Calculated properties

Formula	System	Functional	Remark	Result
α-cristobalite SiO2(101) with 4.9 single silanols per nm²	etch step (*O)3SiCl + HF(g) + H2O(g) → (*O)3SiF + HCl(g) + H2O(g) (HF replacing Cl, with H2O as the proton's relay), 1.63 nm² cell	HSE06-D3(BJ)//r²SCAN+rVV10 with a ωB97M-V cluster correction	not checked against measurements	coadsorption energy E_coads of both reactant molecules (negative = bound) -1.18 eV; ΔE_rxn with reactants and products at infinite separation -0.39 eV
the gas-phase reaction MoO2Cl2 + H2 → MoO2HCl + HCl	-	PBE0-D3(BJ)	not checked against measurements	single-step enthalpy barrier at 298 K from separated reactants 137.2 kJ/mol; Eyring activation entropy of one step at 298 K and 1 bar, with separated reactants as reference -108 J/(mol K)